DFT results

RPBE on r²SCAN geometries predicts that dissolved Rh in Nb2N (space group P-31m) (rich limits set by the pure elements or spontaneous vacancies, ignoring other compounds) (remark: the same calculation in r2SCAN missed its lab check) has an equilibrium activation energy for diffusion by the Nb vacancy mechanism, relative to its most stable site (Nb-rich limit) of 5.04 eV and an equilibrium Ea for Nb-vacancy-assisted diffusion from the ground-state site, N-rich of 3.82 eV.
r²SCAN predicts that Cd dissolved in Nb₄N₃ (space group I4/mmm, no. 139) (rich limits set by the pure elements or spontaneous vacancies, ignoring other compounds) (remark: this method missed its lab check) has an equilibrium activation energy for diffusion by the Nb vacancy mechanism, relative to its most stable site (Nb-rich limit) of 5.01 eV and an equilibrium Ea for Nb-vacancy-assisted diffusion from the ground-state site, N-rich of 3.38 eV.
r²SCAN gives dissolved Ca in NbC (space group Fm-3m) (rich limits set by the pure elements or spontaneous vacancies, ignoring other compounds) (remark: this method missed its lab check; this route is in doubt) an equilibrium activation energy for diffusion by the Nb vacancy mechanism, relative to its most stable site (Nb-rich limit) of 8.07 eV and an equilibrium Ea for Nb-vacancy-assisted diffusion from the ground-state site, C-rich of 8.00 eV.
r²SCAN predicts that dissolved Au in NbN (space group P-6m2) (rich limits set by the pure elements or spontaneous vacancies, ignoring other compounds) (remark: this method missed its lab check) has an equilibrium activation energy for diffusion by the Nb vacancy mechanism, relative to its most stable site (Nb-rich limit) of 5.90 eV and an equilibrium Ea for Nb-vacancy-assisted diffusion from the ground-state site, N-rich of 3.24 eV.